Compound, Symmetry, Case, Method, Remark, Result
Mo2Se8TaW, Imm2, "In_{Mo}, 1 of 4 replaced", r²SCAN+D3(BJ)+SOC, -, density of states within about 0.4 eV of the Fermi level 0.520 states/eV per atom
HfKLaO6Zr, Cm, -, HSE, -, calculated band gap 5.3 eV
AgMn2Pd6, C2/m, "(0 0 1) surface plane, film 7.8 angstroms in thickness", GGA-PBEsol, not the ground state, net magnetic moment 1.0 μB/atom
Cu5Ni5Sc2, Pmmm, "V_{Ni} (q = 0) (next to 5 Cu and 3 Ni), 24-atom host supercell, chemical potentials taken from the elemental phases", HSE, doubtful: it includes the strain energy of another functional's geometry, formation energy 1.0 eV